Within r2SCAN meta-GGA, the (100) post-perovskite RhCaO3 surface (top layer RhCaO3, then RhCaO3) is found to have a tensile surface stress averaged over directions of -0.4 N/m.

Within r²SCAN+rVV10, the (010) monoclinic C10H18N2O7 surface in Pc (top layer H (out of CHO), then O (out of CO), HO (out of H2O), H (out of H2O), CH, C (out of CO), CO (out of CHO) and C) is found to have a tensile surface stress averaged over directions of -0.1 N/m.

the (10-10) hexagonal AuCaP surface in P63/mmc (top layer a half-occupied layer of Ca, then AuP) was studied in r2SCAN meta-GGA, where its tensile surface stress averaged over directions equals -1.6 N/m.

Within r²SCAN+rVV10, the (100) monoclinic C16H12CoN6S2 surface in C2/c (top layer a half-occupied layer of H, then H, C, C, H, C, C, a half-occupied layer of H and C) is found to have a tensile surface stress averaged over directions of 0.0 N/m.

the (10-14) rhombohedral TiCoO3 surface in R-3 (top layer O, then 2 O) was studied in r²SCAN+U, where its tensile surface stress averaged over directions equals 1.9 N/m.

Within r2SCAN meta-GGA, the (101) D022 Al3Ta surface in I4/mmm (top layer a half-occupied layer of Al, then Al and Ta) is found to have a tensile surface stress averaged over directions of 2.0 N/m.

the (101) tetragonal BeP2 surface in P41212 (top layer BeP, then P) was studied in r2SCAN meta-GGA, where its tensile surface stress averaged over directions equals 1.2 N/m.

the (210) α-MnSe surface in Fm-3m (top layer MnSe, then MnSe) was studied in r2SCAN meta-GGA, where its tensile surface stress averaged over directions equals 1.0 N/m.